Calculated properties

Calculations on MgGeAs2 (space group I-42d) with LAK yield a calculated direct band gap of 1.323 eV.